Relaxed structures from a DFT study of Zn on Al's site at the Sb core of the 30° Shockley partial in AlSb (F-43m)

They can include metastable forms and reference structures, such as a clean host or a free molecule. Learned potentials proposed many of the starting structures, and made any amorphous part.

The defect in the dipole's cell (Al287Sb288Zn, charge +1), relaxed in r2SCAN:
576
Lattice="23.3494 -21.4254 1.0394 22.1577 21.4254 -0.9375 0 0 17.4789" pbc="T T T"
Sb 13.609 10.252 -0.403
Al 16.149 11.129 -0.267
Al 31.294 11.144 -0.33
Sb 18.724 6.682 -0.214
Sb 26.308 6.67 -0.18
Al 21.252 7.561 -0.18
Al 28.823 7.556 -0.238
Sb 21.226 10.238 -0.197
Sb 28.789 10.228 -0.244
Al 23.75 11.123 -0.192
Sb 16.181 13.814 -0.238
Sb 23.754 13.8 -0.154
Al 18.718 14.697 -0.165
Al 26.273 14.691 -0.187
Sb 23.868 3.106 -0.09
Al 18.784 4.005 -0.139
Al 26.383 3.996 -0.117
Sb 18.792 17.377 -0.068
Sb 26.303 17.367 -0.103
Al 16.543 0.439 0.04
Al 23.997 0.433 0.043
Al 21.33 18.283 -0.046
Sb 14.096 -0.467 0.182
Al 14.142 -3.131 0.299
Al 29.271 -3.119 0.256
Sb 31.911 -7.56 0.422
Sb 34.462 -3.911 0.416
Al 11.687 -6.852 0.504
Al 34.443 -6.617 0.523
Sb 11.716 -4.227 0.515
Sb 9.137 -7.627 0.641
Al 6.65 -3.142 0.767
Al 37.021 -3.071 0.907
Sb 6.698 -0.452 0.923
Al 4.252 0.488 1.04
Sb 44.9 -0.46 1.165
Al 42.401 0.449 1.237
Sb 4.612 3.144 1.316
Sb 37.196 -0.411 1.379
Al 7.188 4.005 1.393
Sb 7.242 6.688 1.495
Al 37.58 4.08 1.618
Sb 37.623 6.741 1.663
Al 9.794 7.548 1.7
Sb 12.428 3.039 1.816
Sb 35.075 3.253 1.814
Al 32.587 7.621 1.808
Sb 32.568 10.281 1.832
Al 12.342 11.17 1.759
Al 14.924 3.996 1.944
Sb 14.908 6.681 1.863
Sb 30.094 6.679 1.939
Sb 17.427 10.248 1.931
Al 27.528 11.114 1.948
Sb 10.487 -0.639 2.015
Al 30.16 4.003 2.007
Sb 22.52 6.671 2.014
Al 17.438 7.567 1.956
Al 25.042 7.555 2.004
Sb 25.009 10.23 1.99
Al 19.958 11.129 1.986
Sb 19.976 13.809 2.024
Sb 27.519 13.785 1.981
Al 22.504 14.698 2.04
Sb 32.742 -0.456 2.119
Sb 20.068 3.113 2.068
Sb 27.653 3.107 2.071
Al 22.589 3.996 2.082
Sb 22.561 17.377 2.135
Al 25.087 18.284 2.108
Sb 25.302 -0.458 2.222
Al 20.221 0.442 2.246
Al 27.813 0.434 2.183
Sb 17.714 -0.444 2.295
Zn 12.844 0.464 2.283
Sb 20.402 -18.296 2.396
Al 22.923 -17.388 2.354
Sb 22.996 -14.713 2.445
Sb 22.928 -4.012 2.378
Al 17.865 -3.116 2.407
Al 25.45 -3.13 2.383
Al 17.976 -13.803 2.51
Al 25.526 -13.822 2.452
Sb 17.98 -11.133 2.538
Sb 25.55 -11.144 2.485
Al 28.084 -10.26 2.532
Al 20.497 -10.245 2.488
Sb 20.471 -7.572 2.47
Sb 28.074 -7.582 2.502
Al 22.992 -6.687 2.452
Sb 15.364 -4.02 2.504
Sb 30.565 -4.012 2.482
Al 33.09 -3.08 2.534
Al 15.419 -6.692 2.554
Al 30.607 -6.69 2.583
Al 10.39 -3.241 2.61
Al 35.053 0.714 2.629
Sb 33.164 -11.178 2.689
Al 12.937 -10.283 2.678
Sb 12.921 -7.623 2.712
Sb 35.714 -7.556 2.739
Al 7.872 -6.752 2.839
Sb 7.885 -4.092 2.902
Al 38.261 -6.704 2.976
Al 8.195 0.434 2.984
Sb 38.323 -4.021 3.07
Al 40.884 -3.145 3.162
Sb 3.082 -0.459 3.234
Al 0.591 0.46 3.301
Sb 41.151 -0.474 3.402
Al 38.652 0.399 3.518
Sb 8.506 3.071 3.558
Sb 38.804 3.1 3.756
Al 11.091 3.908 3.912
Sb 11.07 6.617 3.916
Al 36.368 7.612 3.867
Al 33.871 4.177 4.008
Sb 33.83 6.816 4
Al 13.604 7.549 4.022
Sb 13.609 10.248 3.969
Al 31.309 11.142 4.036
Al 28.831 7.568 4.128
Sb 28.796 10.24 4.123
Al 16.146 11.134 4.104
Sb 16.17 13.821 4.136
Sb 16.238 3.103 4.165
Sb 31.427 3.104 4.179
Al 18.769 3.991 4.232
Al 26.384 3.997 4.249
Sb 18.716 6.672 4.155
Sb 26.316 6.672 4.186
Al 21.245 7.556 4.191
Sb 21.226 10.236 4.172
Al 23.751 11.124 4.178
Sb 23.764 13.804 4.214
Al 18.709 14.697 4.21
Al 26.286 14.698 4.182
Al 31.522 0.408 4.33
Sb 23.871 3.108 4.275
Sb 18.771 17.378 4.314
Sb 26.342 17.379 4.264
Al 21.307 18.281 4.33
Sb 21.532 -0.452 4.418
Sb 29.021 -0.462 4.413
Al 24.036 0.436 4.397
Sb 24.167 -18.288 4.536
Al 26.707 -17.384 4.547
Sb 13.851 -0.468 4.544
Al 16.368 0.432 4.454
Al 19.146 -17.397 4.595
Sb 26.785 -14.708 4.641
Al 21.736 -13.82 4.636
Sb 24.26 -7.578 4.646
Sb 19.146 -4.015 4.586
Sb 26.731 -4.022 4.59
Al 21.656 -3.125 4.554
Al 29.257 -3.125 4.632
Sb 19.218 -14.718 4.68
Al 29.328 -13.825 4.708
Sb 21.754 -11.142 4.67
Sb 29.362 -11.141 4.729
Al 16.721 -10.251 4.734
Al 24.279 -10.254 4.666
Sb 16.697 -7.582 4.721
Al 19.208 -6.687 4.657
Al 26.79 -6.697 4.673
Al 14.099 -3.111 4.688
Sb 14.216 -11.159 4.831
Al 31.902 -10.252 4.849
Sb 31.916 -7.557 4.791
Sb 34.483 -3.908 4.78
Al 11.626 -6.682 4.877
Al 34.45 -6.616 4.89
Sb 11.588 -3.991 4.88
Sb 9.13 -7.616 5.008
Al 6.712 -3.152 5.13
Sb 6.978 -0.47 5.231
Al 35.112 0.714 5.245
Al 37.063 -3.103 5.258
Al 4.454 0.456 5.373
Sb 44.82 -0.461 5.561
Al 42.322 0.451 5.644
Sb 37.43 -0.477 5.727
Sb 4.642 3.129 5.675
Al 7.206 3.999 5.731
Sb 7.251 6.683 5.851
Al 37.605 4.082 5.956
Sb 37.632 6.742 6.033
Sb 35.116 3.231 6.14
Al 9.798 7.549 6.062
Al 12.342 11.171 6.128
Sb 12.394 3.037 6.206
Sb 14.892 6.659 6.237
Al 32.581 7.629 6.211
Sb 32.566 10.286 6.214
Al 14.935 3.97 6.321
Al 30.149 4.008 6.344
Sb 30.087 6.683 6.308
Al 17.429 7.553 6.325
Sb 17.422 10.236 6.297
Al 27.528 11.111 6.319
Sb 20.075 3.114 6.432
Sb 27.644 3.107 6.441
Al 22.595 3.997 6.449
Sb 22.524 6.672 6.381
Al 25.045 7.555 6.37
Sb 25.009 10.229 6.359
Al 19.955 11.121 6.354
Sb 19.978 13.802 6.389
Sb 27.516 13.782 6.357
Al 22.506 14.696 6.405
Sb 32.959 -0.396 6.475
Sb 22.568 17.376 6.493
Al 25.093 18.288 6.463
Sb 17.759 -0.455 6.593
Sb 25.27 -0.461 6.612
Al 20.256 0.443 6.58
Al 27.77 0.434 6.584
Al 22.91 -17.386 6.728
Sb 20.386 -18.295 6.771
Sb 22.991 -14.71 6.816
Al 25.52 -13.814 6.824
Sb 20.47 -7.572 6.845
Al 22.99 -6.689 6.826
Sb 15.378 -4.043 6.844
Sb 22.924 -4.015 6.754
Sb 30.59 -3.99 6.846
Al 17.875 -3.125 6.763
Al 25.445 -3.132 6.757
Al 12.693 0.413 6.793
Al 17.981 -13.8 6.877
Sb 17.981 -11.13 6.912
Sb 25.551 -11.136 6.854
Al 28.086 -10.252 6.903
Al 20.498 -10.245 6.861
Sb 28.084 -7.571 6.871
Al 15.428 -6.711 6.911
Al 33.122 -3.046 6.891
Al 12.936 -10.288 7.014
Sb 12.924 -7.629 7.004
Al 30.619 -6.674 6.95
Sb 33.166 -11.178 7.058
Sb 35.709 -7.555 7.112
Al 7.87 -6.762 7.216
Al 10.381 -3.276 7.185
Sb 7.867 -4.103 7.308
Al 38.255 -6.701 7.358
Sb 38.305 -4.016 7.468
Al 40.862 -3.135 7.545
Sb 3.126 -0.452 7.526
Al 8.012 0.482 7.548
Al 0.629 0.461 7.617
Sb 10.384 -0.659 7.808
Sb 41.056 -0.457 7.826
Sb 8.465 3.112 7.948
Al 38.548 0.472 7.976
Sb 38.785 3.147 8.14
Al 36.364 7.617 8.233
Al 11.064 3.919 8.316
Sb 11.063 6.622 8.287
Sb 13.608 10.247 8.337
Al 33.869 4.056 8.353
Sb 33.855 6.727 8.359
Al 13.601 7.55 8.395
Al 31.294 11.142 8.409
Sb 16.27 3.111 8.54
Sb 31.392 3.132 8.537
Sb 18.724 6.682 8.524
Al 28.823 7.555 8.502
Sb 21.226 10.238 8.543
Sb 28.789 10.228 8.495
Al 16.149 11.127 8.473
Al 23.75 11.123 8.548
Sb 16.18 13.812 8.501
Al 31.606 0.47 8.618
Sb 23.868 3.106 8.648
Al 18.792 4.007 8.598
Al 26.383 3.996 8.622
Sb 26.307 6.67 8.559
Al 21.252 7.561 8.56
Sb 23.754 13.8 8.586
Al 18.718 14.696 8.575
Al 26.273 14.69 8.553
Sb 26.301 17.367 8.637
Sb 29.099 -0.451 8.746
Sb 18.791 17.376 8.671
Al 21.329 18.283 8.694
Sb 21.49 -0.452 8.801
Al 24.001 0.433 8.782
Al 16.572 0.452 8.788
Sb 24.177 -18.288 8.895
Al 26.717 -17.387 8.902
Al 21.646 -3.124 8.926
Sb 14.117 -0.488 8.889
Al 19.144 -17.391 8.973
Sb 26.788 -14.711 9.001
Al 21.736 -13.819 9.009
Sb 21.758 -11.142 9.04
Al 24.283 -10.252 9.037
Sb 24.268 -7.575 9.015
Al 19.197 -6.688 9.029
Al 26.797 -6.691 9.041
Sb 19.133 -4.013 8.96
Sb 26.743 -4.014 8.957
Al 14.146 -3.168 9.043
Al 29.272 -3.119 8.995
Sb 19.216 -14.714 9.052
Al 29.333 -13.836 9.07
Sb 29.362 -11.15 9.096
Al 16.711 -10.254 9.106
Sb 16.683 -7.583 9.098
Sb 14.193 -11.139 9.201
Al 31.901 -10.257 9.218
Sb 31.911 -7.56 9.162
Al 11.688 -6.864 9.239
Sb 11.713 -4.235 9.245
Sb 34.462 -3.912 9.156
Al 34.443 -6.617 9.263
Sb 9.137 -7.629 9.378
Al 6.649 -3.147 9.506
Al 37.021 -3.071 9.647
Sb 6.703 -0.455 9.665
Al 4.254 0.487 9.781
Sb 44.899 -0.461 9.905
Al 42.4 0.449 9.976
Sb 37.195 -0.411 10.118
Sb 4.612 3.144 10.056
Al 7.185 4.01 10.129
Sb 7.24 6.691 10.233
Al 37.579 4.08 10.357
Sb 37.623 6.741 10.403
Al 9.793 7.544 10.44
Al 32.587 7.62 10.547
Al 12.342 11.168 10.499
Sb 12.437 3.07 10.566
Sb 35.074 3.252 10.554
Sb 14.906 6.679 10.605
Sb 32.569 10.28 10.571
Sb 10.439 -0.669 10.735
Al 14.965 3.998 10.691
Al 30.16 4.003 10.746
Sb 30.094 6.679 10.678
Al 17.441 7.564 10.696
Al 25.043 7.556 10.744
Sb 17.426 10.245 10.67
Sb 25.01 10.231 10.73
Al 19.958 11.127 10.725
Al 27.529 11.116 10.687
Sb 27.521 13.788 10.721
Sb 20.072 3.114 10.807
Sb 27.653 3.107 10.811
Al 22.594 3.997 10.821
Sb 22.522 6.672 10.753
Sb 19.976 13.808 10.763
Al 22.504 14.698 10.78
Al 25.086 18.283 10.849
Sb 32.742 -0.456 10.859
Al 27.815 0.435 10.922
Sb 22.561 17.376 10.875
Sb 25.305 -0.458 10.961
Sb 17.73 -0.449 11.036
Al 12.826 0.444 11.006
Al 20.236 0.444 10.986
Sb 20.402 -18.296 11.136
Al 22.923 -17.388 11.093
Sb 22.931 -4.013 11.118
Al 17.877 -3.123 11.147
Al 25.453 -3.13 11.122
Sb 22.995 -14.713 11.184
Al 17.976 -13.805 11.249
Al 25.525 -13.822 11.191
Sb 25.549 -11.144 11.224
Al 20.498 -10.247 11.227
Sb 20.474 -7.574 11.209
Sb 28.074 -7.582 11.241
Al 22.994 -6.688 11.192
Sb 15.377 -4.031 11.245
Sb 30.564 -4.011 11.221
Sb 17.981 -11.135 11.279
Al 28.083 -10.261 11.27
Al 15.423 -6.705 11.294
Al 30.606 -6.689 11.322
Al 33.09 -3.08 11.273
Sb 33.165 -11.182 11.428
Al 12.937 -10.287 11.418
Al 10.405 -3.282 11.36
Al 35.053 0.714 11.369
Sb 12.922 -7.625 11.451
Sb 35.713 -7.558 11.479
Al 7.876 -6.753 11.578
Sb 7.888 -4.09 11.641
Al 38.261 -6.705 11.715
Al 8.166 0.458 11.739
Sb 38.323 -4.022 11.809
Al 40.883 -3.146 11.901
Sb 3.082 -0.459 11.973
Al 0.591 0.46 12.039
Sb 41.15 -0.475 12.141
Al 38.651 0.399 12.257
Sb 8.504 3.085 12.301
Sb 38.804 3.1 12.495
Al 36.368 7.612 12.607
Al 11.087 3.905 12.693
Al 33.871 4.178 12.748
Sb 11.073 6.612 12.655
Sb 33.83 6.816 12.74
Sb 13.608 10.246 12.708
Al 13.606 7.548 12.768
Al 16.146 11.133 12.844
Al 31.309 11.142 12.776
Sb 16.251 3.111 12.919
Sb 31.427 3.104 12.919
Sb 18.719 6.675 12.897
Sb 26.317 6.673 12.926
Al 21.248 7.558 12.931
Al 28.832 7.569 12.867
Sb 21.227 10.237 12.912
Sb 28.797 10.241 12.862
Al 23.752 11.125 12.918
Sb 16.17 13.82 12.875
Al 18.709 14.697 12.95
Al 26.288 14.698 12.922
Sb 23.873 3.109 13.015
Al 18.784 3.997 12.975
Al 26.385 3.998 12.989
Sb 23.766 13.805 12.954
Sb 26.345 17.379 13.004
Al 24.042 0.438 13.136
Al 31.522 0.408 13.07
Sb 18.771 17.377 13.053
Al 21.307 18.281 13.07
Sb 21.54 -0.453 13.157
Sb 29.021 -0.461 13.153
Al 16.401 0.444 13.19
Sb 24.167 -18.288 13.275
Al 19.145 -17.397 13.334
Al 26.707 -17.384 13.288
Sb 19.151 -4.018 13.328
Sb 26.731 -4.022 13.33
Al 21.661 -3.125 13.294
Sb 13.872 -0.466 13.317
Sb 19.218 -14.718 13.42
Sb 26.784 -14.707 13.38
Al 21.736 -13.82 13.376
Al 29.326 -13.824 13.449
Sb 21.754 -11.143 13.41
Al 24.279 -10.254 13.406
Sb 24.261 -7.578 13.386
Al 19.211 -6.69 13.396
Al 26.791 -6.697 13.413
Al 14.1 -3.135 13.42
Al 29.257 -3.124 13.372
Sb 29.361 -11.14 13.468
Al 16.723 -10.255 13.474
Sb 16.7 -7.586 13.463
Sb 31.916 -7.556 13.529
Sb 34.482 -3.908 13.52
Sb 14.216 -11.159 13.572
Al 31.902 -10.251 13.587
Al 11.629 -6.69 13.618
Al 34.45 -6.615 13.629
Sb 11.591 -3.997 13.634
Sb 9.131 -7.616 13.749
Al 6.715 -3.152 13.874
Al 37.063 -3.103 13.997
Sb 6.976 -0.47 13.98
Al 35.112 0.715 13.984
Al 4.451 0.457 14.112
Sb 44.82 -0.461 14.299
Al 42.321 0.451 14.383
Sb 4.643 3.13 14.416
Sb 37.43 -0.477 14.466
Al 7.205 4.002 14.487
Sb 7.251 6.686 14.591
Al 37.605 4.082 14.695
Sb 37.632 6.742 14.772
Al 9.798 7.552 14.803
Sb 35.117 3.231 14.879
Al 12.342 11.173 14.868
Sb 12.394 3.041 14.968
Sb 14.893 6.66 14.981
Sb 30.088 6.684 15.048
Al 32.581 7.63 14.951
Sb 17.422 10.237 15.037
Sb 32.566 10.287 14.955
Al 14.937 3.971 15.076
Al 30.149 4.008 15.084
Sb 22.525 6.673 15.121
Al 17.43 7.554 15.067
Al 25.046 7.555 15.11
Sb 25.01 10.23 15.099
Al 19.955 11.121 15.094
Al 27.529 11.112 15.058
Sb 19.979 13.802 15.128
Sb 27.516 13.782 15.097
Al 22.507 14.696 15.145
Sb 32.959 -0.396 15.215
Sb 20.078 3.115 15.176
Sb 27.644 3.108 15.181
Al 22.598 3.998 15.19
Sb 22.569 17.376 15.232
Al 25.094 18.288 15.203
Sb 17.765 -0.454 15.334
Al 20.259 0.444 15.315
Al 27.77 0.434 15.324
Sb 25.27 -0.461 15.353
Sb 20.386 -18.295 15.51
Al 22.91 -17.386 15.467
Sb 22.925 -4.015 15.495
Al 17.874 -3.125 15.499
Al 25.446 -3.132 15.497
Sb 22.991 -14.71 15.555
Al 17.981 -13.8 15.617
Al 25.52 -13.813 15.564
Sb 25.551 -11.136 15.594
Al 28.086 -10.252 15.643
Al 20.498 -10.245 15.601
Sb 20.47 -7.572 15.587
Sb 28.084 -7.571 15.611
Al 15.428 -6.707 15.647
Al 22.99 -6.689 15.566
Sb 15.376 -4.038 15.587
Sb 30.59 -3.989 15.585
Al 33.121 -3.046 15.63
Al 12.677 0.419 15.58
Sb 17.981 -11.13 15.654
Sb 12.924 -7.627 15.749
Al 30.619 -6.673 15.689
Sb 33.166 -11.177 15.794
Al 12.936 -10.287 15.754
Sb 35.709 -7.554 15.851
Al 10.381 -3.266 15.941
Al 7.87 -6.761 15.958
Sb 7.87 -4.103 16.049
Al 38.255 -6.7 16.097
Sb 38.305 -4.016 16.207
Al 40.862 -3.135 16.285
Sb 3.124 -0.452 16.264
Al 8.016 0.487 16.293
Al 0.628 0.461 16.355
Sb 10.372 -0.661 16.572
Sb 41.057 -0.457 16.565
Al 38.549 0.472 16.715
Sb 8.476 3.117 16.691
Sb 38.786 3.147 16.88
Sb 11.061 6.632 17.022
Al 36.364 7.618 16.973
Al 11.078 3.93 17.095
Al 33.869 4.057 17.092
Sb 33.855 6.728 17.099
Al 13.599 7.555 17.138
Sb 16.266 3.107 17.288
Sb 31.392 3.133 17.277
Al 31.606 0.47 17.358
Sb 21.485 -0.45 17.542
Sb 29.098 -0.451 17.487
Sb 24.176 -18.288 17.635
Al 26.716 -17.387 17.643
Al 19.145 -17.391 17.712
Sb 26.789 -14.71 17.741
Al 21.736 -13.818 17.749
Sb 19.128 -4.009 17.701
Sb 26.742 -4.014 17.697
Al 21.642 -3.123 17.665
Sb 19.217 -14.714 17.792
Al 29.334 -13.836 17.813
Sb 21.758 -11.141 17.781
Sb 29.362 -11.149 17.836
Al 24.283 -10.252 17.777
Al 16.709 -10.25 17.845
Sb 16.68 -7.578 17.838
Sb 24.268 -7.575 17.755
Al 19.195 -6.684 17.768
Al 26.797 -6.691 17.781
Sb 14.193 -11.137 17.941
Al 31.901 -10.256 17.957
